DFT results

When a single Ti adatom at a B step (with a triangular microfacet) of Ag(111) is calculated with GGA-PBEsol (remark: the same calculation in r2SCAN+rVV10 missed its lab check on barriers; the adatom is metastable, as it's lower once it enters or rearranges the surface), the upper-terrace diffusion barrier (hopping) is 0.015 eV, the edge-diffusion activation barrier at the lower step edge (hop mechanism) is 0.276 eV, the activation energy for hopping down over the step edge, starting at the upper edge is 0.709 eV, the Schwoebel barrier for hopping over the step edge (descent saddle less terrace saddle) is 0.695 eV, the E$_{a}$ for step descent by exchange (initial state at the upper step edge) is 0.036 eV and the additional step-edge barrier for exchange descent, taken as descent saddle energy minus terrace saddle energy is 0.021 eV. We ran DD-RSH-CAM on a W interstitial ($\mathrm{W_{i}}$) in rhombohedral LaAlO$_{3}$ (remark: a lower state may be missing; spin-orbit coupling matters here, and is left out; less sure for a partly filled d or f shell; r2SCAN misplaces the host's 4f levels; the host's gap may be too wide; this method missed its lab check) and found that its (2+/+) charge transition level above the VBM is 4.28 eV and its (2+/+) charge transition level below the CBM is 2.14 eV. We ran HSE on Fe replacing Ge ($\mathrm{Fe_{Ge}}$) in rutile GeO$_{2}$ (P4$_{2}$/mnm) (charge +1, spin 3/2, about D2h symmetry, nucleus: O with 3 Ge at 1.87 to 1.94 Å, 4.3 Å from the atom with the most spin, mean of 2 alike) and found that its ¹⁷O isotropic hyperfine coupling constant is -0.14 MHz, its ¹⁷O dipolar hyperfine coupling T (A∥ = a$_{iso}$ + 2T) is 0.80 MHz, its electric quadrupole interaction constant eQV_zz/h of O-17 is 8.42 MHz, its quadrupole asymmetry parameter is 0.15, its site spin magnetisation (Voronoi-cell integration) is -0.014 electrons and its p contribution to the site's PAW-sphere spin magnetisation is -0.013 electrons. We ran harmonic transition-state theory on r²SCAN+rVV10//rev-vdW-DF2 on the reaction SiCl2N(C(CH3)(NCH(CH3)2))(CH(CH3)2)* → iPr-amd* + SiCl2* on Ni/Si-terminated NiSi(010) (axes b < a < c) (iPr-amd: N,N'-diisopropylacetamidinate) (remark: the same calculation in rev-vdW-DF2 missed its lab check on barriers; the surface itself rearranges) and found that its log10 of the forward rate constant in s⁻¹ at 200 °C is 6.1, its log10 of the forward rate constant in s⁻¹ at 300 °C is 7.3, its log10 of the forward rate constant in s⁻¹ at 400 °C is 8.2 and its lg(k$_{rev}$/s⁻¹) at 300 °C, site-normalised, unit coverages is -1.8. We ran harmonic transition-state theory on optB88-vdW//rev-vdW-DF2 on the reaction Ru(PhEt)(chd)* → Ru(cyclo[CH2CHCHCHCHCH])(PhEt)* + H* on Ru(10-15) precovered with 5.9 NH per nm² (1.69 nm² cell, PhEt: ethylbenzene, chd: 1,3-cyclohexadiene) (remark: the same calculation in rev-vdW-DF2 missed its lab check on clean surfaces' barriers; the barrier may be far too high, as the path may not begin at the reactant's lowest pose; the layer rearranges into a higher form than its reference, and a lower one may exist; the search may have missed a lower arrangement of the layer; the barrier may be too low, as DFT didn't follow the whole path; may be too fast, as any rise to the separated fragments isn't counted) and found that its log10 of the reactive sticking coefficient at 300 °C, neglecting site blocking by the layer is 0.0. When the reaction Si-Si + H2S → Si-SH + H-Si of one molecule with one Si-Si bond in a-Si:H with 10 at.% H (H$_{12}$Si$_{108}$ model) (at one 2.36 Å bond picked as typical, with the attacked Si bonded to 4 Si, and the leaving Si to 4 Si at angles of 88°, 102° and 111° to the bond, with the molecule beside it, before it reacts) is calculated with r²SCAN+rVV10 (remark: a learned potential made the glass; other bonds change too), the net atomic charge on the attacked Si (Bader) is -0.09 e, the net Bader charge on the departing Si is -0.02 e, the Bader charge q of the S from the incoming molecule is -0.23 e and the Bader charge of the transferred hydrogen is -0.03 e. We ran r²SCAN+rVV10//rev-vdW-DF2 on H2 adsorbed on Al-terminated Al3Ta(110) precovered with 15.8 Ta per nm² (1.4 nm² cell) (remark: the same calculation in rev-vdW-DF2 missed its lab check on clean surfaces; an adsorbed state may be short-lived; it may split as it lands) and found that its adsorption energy (negative values indicate binding) is -0.48 eV. When the band of the bend of SnH bonded to three Si (2 modes per cell) at the reacting site before the step H* + H* → H2(g) (at the two atoms of one dimer (Si-H and Sn-H)) on slab of Si(001) with an otherwise unterminated 2×1 surface (2.4 nm² surface cell) is calculated with r²SCAN+rVV10, the position of the band's lowest-lying mode in the harmonic approximation is 452 1/cm and the highest harmonic frequency in the band is 463 1/cm.